clean Ge(100)-p(2×2) buckled-dimer surface after addition of 3.1 HCl per nm², recoil ejection of H from the surface, PKA: H with 1 H–Ge bond to the surface, depth from topmost atom: 0.52 Å, E_PKA = 3.32 eV, direction: outward normal, cell: 1.28 nm², temperature: 0 K, one trajectory by r2SCAN molecular dynamics -> normal kinetic energy of the H atom at 2.27 fs 2.26 eV, normal kinetic energy of the H atom at 5.33 fs 0.97 eV, normal kinetic energy of the H atom at 9.97 fs 0.41 eV, normal kinetic energy of the H atom at 16.59 fs 0.20 eV